DFT results

Within r²SCAN, BaRh2Zn intermetallic [Pmmn] is found to have an E_form of -0.31 eV per atom.
VRuRhPt intermetallic [Pmmm] was studied in r²SCAN, where its E_form equals -0.41 eV per atom.